crystal; symmetry; system; functional; remark; largest spin moment on one atom [μB]
orthorhombic lanthanum indium oxide; Pnma; Re_In, x_Re = 25%; HSE06; doubtful: two programs disagree under PBEsol; 1.224
SrNi2F6; P-31m; -; optPBE-vdW; -; 1.685
RuIr2Co9; P-6m2; Fe substituting for Co (site 5 of 5), 11.1% Fe; HSE06; -; 3.138
Li14Mn2O9; P-3; -; HSE12s; -; 4.152
Br4 Cs2 O2 Pu1; C2/m; -; HSE12s; -; 2.359
RbScTl2I6; R3; Pb substituting for Tl (site 1 of 2), 1 in 6; r2SCAN; -; 0.647
Cr1 Cu1 O3 S1 Sr2; P4/nmm; -; PBEsol; -; 2.335
stannite copper cobalt tin selenide; -; -; N12; -; 1.837
Rb2PuCl6; P-3m1; -; PBEsol+U; -; 4.005
Gd5Se2O10Br3; C2/m; -; r2SCAN; -; 6.928
ramsdellite titanium(IV) oxide; -; Ca_Ti, x_Ca = 6.25%; r2SCAN; -; 0.481
Cr1 S6 V2; C2/m; nanosheet, 2 layers thick; HSE06+D3(BJ); doubtful: the cells may differ in a second way, such as a distortion that only some of them made, so their differences needn't come from the stated change; 2.745